a-Te-Si-Ga (17 at.% Si and 6 at.% Ga, balance Te) was studied in r2SCAN+D3 (remark: a learned potential made the glass), where its formation energy equals 0.000156 eV atom⁻¹.

Within r2SCAN+D3, a-Se-Ge-Sb-Si (10 at.% Ge, 10 at.% Sb and 7 at.% Si, balance Se) (remark: a learned potential made the glass) is found to have a formation energy of -0.168 eV atom⁻¹.

Within r2SCAN meta-GGA, amorphous silicon yttrium oxide (Si0.92Y0.08O1.96) (remark: a learned potential made the glass) is found to have a formation energy of -2.963 eV atom⁻¹.

Within r2SCAN+D3, a-Se-As (44 at.% As, balance Se) (remark: a learned potential made the glass) is found to have a formation energy of -0.0279 eV atom⁻¹.

amorphous Si51Mg33Y16 oxide was studied in r2SCAN meta-GGA (remark: a learned potential made the glass), where its formation energy equals -3.075 eV atom⁻¹.

amorphous silicon magnesium lanthanum oxide (Mg/(Si+Mg+La) = 0.26, La/(Si+Mg+La) = 0.12) was studied in r2SCAN meta-GGA (remark: a learned potential made the glass), where its formation energy equals -3.018 eV atom⁻¹.

amorphous Ge18As13Te56.6Se12.4 was studied in r2SCAN+D3 (remark: a learned potential made the glass), where its formation energy equals 0.0356 eV atom⁻¹.

a-Te-Se-Ge-Si (28.1 at.% Se, 22 at.% Ge and 6 at.% Si, balance Te) was studied in r2SCAN+D3 (remark: a learned potential made the glass), where its formation energy equals -0.0726 eV atom⁻¹.

Within r2SCAN meta-GGA, amorphous aluminum strontium titanium silicon oxide (Sr/(Al+Sr+Ti+Si) = 0.31, Ti/(Al+Sr+Ti+Si) = 0.08, Si/(Al+Sr+Ti+Si) = 0.06) (remark: a learned potential made the glass) is found to have a formation energy of -3.191 eV atom⁻¹.

Within r2SCAN meta-GGA, a-SiMgTaON (25.6 at.% Si, 7 at.% Mg, 4.4 at.% Ta, 50.4 at.% O and 12.6 at.% N) (remark: a learned potential made the glass) is found to have a formation energy of -2.481 eV atom⁻¹.

amorphous silicon aluminum yttrium oxide (Al/(Si+Al+Y) = 0.21, Y/(Si+Al+Y) = 0.15) was studied in r2SCAN meta-GGA (remark: a learned potential made the glass), where its formation energy equals -3.066 eV atom⁻¹.

Within r2SCAN+D3, amorphous As24Ga6Te70 (remark: a learned potential made the glass) is found to have a formation energy of 0.0487 eV atom⁻¹.

Within r2SCAN+D3, a-Se-Sb-Ge (18 at.% Sb and 17 at.% Ge, balance Se) (remark: a learned potential made the glass) is found to have a formation energy of -0.186 eV atom⁻¹.

amorphous aluminum tantalum silicon oxide (Ta/(Al+Ta+Si) = 0.37, Si/(Al+Ta+Si) = 0.09) was studied in r2SCAN meta-GGA (remark: a learned potential made the glass), where its formation energy equals -3.028 eV atom⁻¹.

Within r2SCAN+D3, a-S-Ge (22 at.% Ge, balance S) (remark: a learned potential made the glass) is found to have a formation energy of -0.171 eV atom⁻¹.

Within r2SCAN+D3, a-Te-As-Sb-Ge (27 at.% As, 12 at.% Sb and 6 at.% Ge, balance Te) (remark: a learned potential made the glass) is found to have a formation energy of 0.0680 eV atom⁻¹.